First-principles data

rhombohedral PtSn2S6 (No. 148) | LDA | directionally averaged hole effective mass (harmonic mean): 0.725 m_e
monoclinic Tl2RbCsI4 (No. 10), neutral Tl vacancy defect (site 2 of 2), 32-atom cell | r²SCAN | total spin magnetic moment of the cell: 1 μB | maximum local spin moment: 0.097 μB